Simulation summary

A Ga atom (with a share of the trapped electrons; neighbours O at 1.87, 1.87 and 1.88 Å; nearest metal In at 2.60 Å; 3.42 Å from the defect) at interstitial H (charge -1; as a hydroxyl; nearest metals Zn at 2.3 Å, In at 2.6 Å, Zn at 2.9 Å, In at 2.9 Å and Ga at 2.9 Å) in amorphous InGaZnO4 of low density (5.53 g/cm³) was studied in LAK ΔSCF on r²SCAN geometries (remark: not checked against measurements; a learned potential made the glass; metals trap two of the electrons, and in HSE06 such forms are almost never as stable as charge +1; without the cell's charged background, about 0.2 eV higher per unit of positive charge), where its Ga 2p core-level binding energy shift relative to the Ga average in the defect-free film equals -0.33 eV.